Calculated properties

r2SCAN on r2SCAN+rVV10 geometries gives the reaction Ge-Se + HCl → Ge-Cl + H-Se of one molecule with one Ge-Se bond in glassy GeSe₂ (site selected as typical, Ge–Se distance 2.36 Å, first shell of 4 Se for the attacked Ge and 2 Ge for the leaving Se, Ge–Se–Ge = 102°) (remark: barely checked against measurements; a learned potential made the glass; probably about 0.2 eV too low, to judge by coupled cluster on molecules) a transition-state energy (relative to the free gas and the empty glass) of 1.38 eV and an activation barrier (from the molecule's lowest state beside the bond) of 0.67 eV.